Simulation summary

When SrPt2SiAl (I-4m2, #119) (using the SrPt2GaAl cell parameters) is calculated with LAK, the calculated band gap is 0.00 eV.
We ran PBE0 on Cd3ZnS3Te (P3m1, #156) (+3% (0001) biaxial strain, out-of-plane dimension fixed) and found that its calculated band gap is 1.31 eV.
When Nb2Ir3 (Immm) is calculated with DFT-HSE06, the calculated band gap is 0.00 eV.
We ran DFT-HSE06 on IrN2 (iridium nitride) (P21/c, #14) (+2.4% (010) biaxial strain) and found that its calculated band gap is 0.95 eV.
We ran BLYP on NbV5 intermetallic (Cmmm, #65) and found that its calculated band gap is 0.00 eV.
In the lab, CdS (phase not stated) shows a band gap of 2.4 eV (direct, bulk). When rock-salt CdS (Fm-3m) is calculated with DFT-HSE06, the calculated band gap is 1.23 eV.
When InScTi2Ag2 intermetallic (I4mm, #107) is calculated with HISS, the calculated band gap is 0.00 eV.
We ran DFT-HSE06 on LiRuBr6 (lithium ruthenium bromide) (R-3, #148) (remark: not the ground state) and found that its calculated band gap is 0.61 eV.